First-principles data

With PBEsol+SOC, we obtain for Ir3Co2 in I4/mmm, #139 a calculated band gap of 0.0 eV.